Simulation summary

DFT-r2SCAN gives Cu2 Ga5 Ni4 Sc2 [Pm3̄] a D_calc of 7.47 g/cm^3, a signed distance to the hull of all other phases (positive above) of 14 meV/atom, an E_coh per atom of 4.24 eV per atom and a density of states at the Fermi level of 0.54 per eV per atom.
In the lab, Cl3 K1 Mn1 (tetragonal perovskite) shows a density of 2.67 g/cm³ (flotation in toluene). r2SCAN+U+rVV10 gives Cl3 K1 Mn1 [Pnma] a D_calc of 2.74 g/cm^3 and a signed distance to the hull of all other phases (positive above) of 7 meV/atom.
DFT-r2SCAN gives Ac1 Ag1 O1 Se1 [P4/nmm] a D_calc of 8.34 g/cm^3, a signed distance to the hull of all other phases (positive above) of -61 meV/atom and an E_coh per atom of 5.16 eV per atom.
r2SCAN+rVV10 gives B1 In1 Se5 Sn1 [R3m] a D_calc of 5.62 g/cm^3, a signed distance to the hull of all other phases (positive above) of 157 meV/atom and an E_coh per atom of 3.52 eV per atom.
DFT-r2SCAN predicts that InAl3P4 [P-43m] has a D_calc of 3.05 g/cm^3, a signed distance to the hull of all other phases (positive above) of 12 meV/atom and an E_coh per atom of 3.98 eV per atom.
r2SCAN+rVV10 predicts that ZnRuF7 [C2/m] has a D_calc of 4.42 g/cm^3, a signed distance to the hull of all other phases (positive above) of 6 meV/atom and an E_coh per atom of 3.78 eV per atom.
r2SCAN+rVV10 gives SrSnAs2 [I-42d] a D_calc of 4.99 g/cm^3 and an E_coh per atom of 3.55 eV per atom.
r2SCAN+rVV10 gives Hf(CO3)2 [P-1] a D_calc of 5.06 g/cm^3, a signed distance to the hull of all other phases (positive above) of 52 meV/atom and an E_coh per atom of 6.51 eV per atom.
r2SCAN+rVV10 gives La2Sn2O5 [P2/c] a D_calc of 6.01 g/cm^3, a signed distance to the hull of all other phases (positive above) of 122 meV/atom and an E_coh per atom of 5.97 eV per atom.
r2SCAN+rVV10 gives As4 Sn2 Ti1 [P3m1] a D_calc of 6.44 g/cm^3, a signed distance to the hull of all other phases (positive above) of 67 meV/atom, an E_coh per atom of 3.74 eV per atom and a density of states at the Fermi level of 0.38 per eV per atom.
r2SCAN+rVV10 gives Pt1 Te3 V2 [P3m1] a D_calc of 7.99 g/cm^3, a signed distance to the hull of all other phases (positive above) of 185 meV/atom, an E_coh per atom of 4.30 eV per atom and a density of states at the Fermi level of 0.41 per eV per atom.
DFT-r2SCAN predicts that La3 Na4 O24 Sr1 Ta2 V6 [P1] has a D_calc of 5.99 g/cm^3, a signed distance to the hull of all other phases (positive above) of 19 meV/atom, an E_coh per atom of 6.22 eV per atom and a density of states at the Fermi level of 0.09 per eV per atom.
DFT-r2SCAN predicts that Fe3 Gd1 Si2 [P6₃/mmc] has a D_calc of 6.96 g/cm^3, an E_coh per atom of 5.04 eV per atom and a density of states at the Fermi level of 0.475 per eV per atom.
DFT-r2SCAN predicts that Ir1 Mn2 [P4/mmm] has a D_calc of 11.98 g/cm^3, a signed distance to the hull of all other phases (positive above) of 65 meV/atom, an E_coh per atom of 4.87 eV per atom and a density of states at the Fermi level of 0.42 per eV per atom.
DFT-r2SCAN predicts that Y3N [P6322] has a D_calc of 4.90 g/cm^3, a signed distance to the hull of all other phases (positive above) of 112 meV/atom, an E_coh per atom of 5.15 eV per atom and a density of states at the Fermi level of 0.49 per eV per atom.
DFT-r2SCAN predicts that SrGe2O4 [P-1] has a D_calc of 4.59 g/cm^3 and an E_coh per atom of 5.13 eV per atom.
DFT-r2SCAN predicts that Fe5ZnN2 [Cmmm] has a D_calc of 7.37 g/cm^3, a signed distance to the hull of all other phases (positive above) of 55 meV/atom, an E_coh per atom of 4.33 eV per atom and a density of states at the Fermi level of 0.32 per eV per atom.
Experiment gives AgInTe2 (I-42d) a cohesive energy of 2.68 eV per atom (heat of atomization). Experiment gives AgInTe2 (chalcopyrite, I-42d) a density of 6.08 g/cm³. DFT-r2SCAN predicts that AgInTe2 [P-4m2] has a D_calc of 5.83 g/cm^3, a signed distance to the hull of all other phases (positive above) of 10 meV/atom and an E_coh per atom of 2.82 eV per atom.
r2SCAN+rVV10 predicts that F6 Nb1 Y1 [P2₁/m] has a D_calc of 4.20 g/cm^3, a signed distance to the hull of all other phases (positive above) of 61 meV/atom and an E_coh per atom of 5.83 eV per atom.
r2SCAN+rVV10 predicts that Nb2 Te5 [C2/m] has a D_calc of 6.93 g/cm^3, a signed distance to the hull of all other phases (positive above) of 14 meV/atom, an E_coh per atom of 4.20 eV per atom and a density of states at the Fermi level of 0.10 per eV per atom.
Experiment gives NbS2 (P63/mmc) a density of 4.41 g/cm³ (hexagonal). r2SCAN+rVV10 gives 2H-NbS₂ [P6₃/mmc] a D_calc of 4.45 g/cm^3 and a signed distance to the hull of all other phases (positive above) of -2 meV/atom.
DFT-r2SCAN gives Zn2MoSiN4 [Pm] a D_calc of 6.15 g/cm^3, a signed distance to the hull of all other phases (positive above) of 145 meV/atom, an E_coh per atom of 4.61 eV per atom and a density of states at the Fermi level of 0.05 per eV per atom.
DFT-r2SCAN gives Sc3AlN4 [Pmn21] a D_calc of 4.10 g/cm^3, a signed distance to the hull of all other phases (positive above) of 49 meV/atom and an E_coh per atom of 6.35 eV per atom.
r2SCAN+rVV10 gives B18 Cl32 Co3 N18 Ni4 V9 [P3m1] a D_calc of 2.92 g/cm^3, a signed distance to the hull of all other phases (positive above) of 28 meV/atom and an E_coh per atom of 5.24 eV per atom.
r2SCAN+rVV10 predicts that Cu3 Ga2 In3 P2 S6 [P4̄2c] has a D_calc of 4.65 g/cm^3, a signed distance to the hull of all other phases (positive above) of 10 meV/atom and an E_coh per atom of 3.84 eV per atom.
DFT-r2SCAN predicts that Ba1 Rh5 V3 [P1̄] has a D_calc of 8.36 g/cm^3, a signed distance to the hull of all other phases (positive above) of 88 meV/atom, an E_coh per atom of 5.12 eV per atom and a density of states at the Fermi level of 0.64 per eV per atom.
r2SCAN+rVV10 gives P4 Pt3 [R3̄m] a D_calc of 10.35 g/cm^3, a signed distance to the hull of all other phases (positive above) of 325 meV/atom, an E_coh per atom of 5.03 eV per atom and a density of states at the Fermi level of 0.26 per eV per atom.
DFT-r2SCAN gives Ca1 Co1 Te4 Zn2 [Pnma] a D_calc of 5.12 g/cm^3, a signed distance to the hull of all other phases (positive above) of 161 meV/atom and an E_coh per atom of 2.99 eV per atom.
r2SCAN+rVV10 gives As1 Cd2 F1 Se4 [P2₁] a D_calc of 5.24 g/cm^3, a signed distance to the hull of all other phases (positive above) of 58 meV/atom and an E_coh per atom of 2.91 eV per atom.
DFT-r2SCAN gives C2 Ta1 V2 [C2] a D_calc of 9.15 g/cm^3, a signed distance to the hull of all other phases (positive above) of 33 meV/atom, an E_coh per atom of 7.13 eV per atom and a density of states at the Fermi level of 0.40 per eV per atom.
r2SCAN+rVV10 predicts that Ag4 Co1 S3 [P2₁/c] has a D_calc of 7.03 g/cm^3, a signed distance to the hull of all other phases (positive above) of 74 meV/atom, an E_coh per atom of 3.53 eV per atom and a density of states at the Fermi level of 0.11 per eV per atom.
DFT (LDA) gives Al3 Fe1 Pd2 [P3̄m1] a D_calc of 7.54 g/cm^3, a signed distance to the hull of all other phases (positive above) of 95 meV/atom and a density of states at the Fermi level of 0.54 per eV per atom.